## CuW8 [I4/mmm]
EAM (force field) results
isotropic shear modulus μ (Hill approximation): 140.4 GPa
E_Hill: 358.2 GPa
C11: 430.4 GPa
C12: 180.4 GPa
C13: 177.9 GPa
C33: 461.5 GPa

## TiPt3Li2 [Cmmm]
DFT-LDA results
average volume per atom: 13.2 Å^3/atom

## CaMgAg3AuIn2 [R3m], R3m order with 17% unlike pairs
SevenNet-0 (machine-learned potential) results
remark: doubtful: the cells may differ in a second way, such as a distortion that only some of them made, so their differences needn't come from the stated change
total energy with respect to the Cm-ordered phase: -10.39 meV per atom

## Sb₂S₃, two-dimensional crystal, using the Sb₂Se₃ cell parameters
GGA-PBEsol results
remark: doubtful: it relaxed to a cell whose proportions differ from the given one's by over 8%
ionization potential (IP): 5.47 eV

## Cs₂K₂Zn₄Sb₃P [Cm, No. 8], under uniaxial strain of +2.4% in the [001] direction
r²SCAN results
strain energy per atom: 4.128 meV per atom
applied uniaxial stress (σ > 0 for tension): 1.756 GPa

## CdAl4Sb4Se [R3m]
TASK results
calculated minimum direct band gap: 1.949 eV

## In₃AlAs₂Sb₂ [P-4m2, No. 115]
SCAN results
remark: doubtful: it includes the strain energy of another functional's geometry
E_form: -0.27 eV per atom

## B₂PAs [R3m, No. 160]
GGA-PBEsol results
average volume per atom: 12.6 Å^3/atom

## KMgBiI6 [P312]
TASK results
calculated minimum direct band gap: 3.894 eV

## MnFeIr₂Co₂In₂ [P-4m2, No. 115], ordered, space group P-4m2, 67% unlike pairs
r²SCAN results
cell length a: 4.298 Å
cell parameter along the c axis: 6.348 Å
ρ: 11.94 g/cc
nearest-neighbor distance averaged over all atoms: 2.660 Å

## Mg₃Ga₂O₆ [R3m, No. 160]
GGA-PBEsol results
min. optical phonon freq. at Γ (imag. as negative): 62.12 cm-1
orientationally averaged electronic relative permittivity ε_r,∞: 3.653
polarization-averaged long-wavelength refractive index: 1.911
signed birefringence (n_ε − n_ω): -0.061

## LuCu₆S₈ [Fm-3m, No. 225]
r²SCAN results
ρ: 4.039 g/cc
nearest-neighbor distance averaged over all atoms: 2.323 Å
cell length a: 11.02 Å
mean S-site bond distance (CN = 3): 2.294 Å

## Ba₂Al₃GaO₈ [P3, No. 143]
LDA+U results
calculated minimum direct band gap: 3.937 eV

## Pb₂SnZrO₆ [P4/mmm, No. 123]
GGA-PBEsol results
m_e*: 0.28 m_0

## ZrRu6Si5 [Cmmm]
GGA-PBEsol results
average volume per atom: 13.0 Å^3/atom

## CaMgHg₂Al₂ [P-3m1, No. 164]
AM05 results
average DOS within approximately ±0.2 eV of the Fermi level: 0.348 states/eV per atom

## Sc2BiS [R-3m]
r²SCAN results
cell length a: 3.902 Å
cell parameter along the c axis: 19.96 Å
ρ: 6.262 g/cc
nearest-neighbor distance averaged over all atoms: 2.731 Å

## TiMo₂S₆ [Cm, No. 8], biaxially strained by +2% in the (100) plane
r2SCAN+D3(BJ) results
maximum first-shell Mo–neighbour separation r_max: 2.436 Å
out-of-plane strain ε_⊥ for the (100) orientation: -1.860 %

## SiMnSe4 [C2/m]
HSE results
average DOS within approximately ±0.2 eV of the Fermi level: 0.102 states/eV per atom
DOS spin polarization near E_F: 69.79 %
largest local spin magnetic moment μ_spin: 3.716 Bohr magnetons

## V₄Co₅Sb₅ [I-4, No. 82], biaxially strained by +2% in the (100) plane
HSE results
remark: doubtful: the step to a band edge, which was taken from another method's bands, may not hold here
calculated band gap: 1.31 eV

## Zr2TiPt4Si4 [Immm]
HSE results
calculated band gap: 0.00 eV

## Cd5HgSe4Te2 [P3m1]
TPSSh results
calculated band gap: 0.51 eV

## InSe [C2/m, No. 12], biaxially strained by -0.5% in the (100) plane
HSE06+D3 results
maximum first-shell Se–neighbour separation r_max: 2.674 Å
out-of-plane strain ε_⊥ for the (100) orientation: 0.082 %

## Cs₂Li₂ZrSe₄ [C222, No. 21]
SevenNet-0+D3(BJ) (machine-learned potential) results
average volume per atom: 30.4 Å^3/atom